Simulation summary

compound; functional; remark; result
P63/mmc WSe2(0001) on I-42m Cu2CdGeTe4(110); r2SCAN+rVV10; -; "W_sep 0.22 J m⁻²; shortest distance across the interface 2.47 angstrom; interface dipole (ID) -0.59 eV"
I4/mmm titanium hydride (101)/P-3m1 tin diselenide (0001) interface; r2SCAN+rVV10 with HSE06 band edges; this method failed a lab check: a barrier's change between two metals on one substrate; "φ_Bn 0.21 eV; φ_Bp 1.05 eV"